Simulation summary

Calculations on Sc2CoCu2 (I4/mmm) with r2SCAN yield a product of resistivity and electron mean free path along the least favourable axis of 24.8 ×10⁻¹⁶ Ω m² and a spin polarization P of the electric current of 26 %.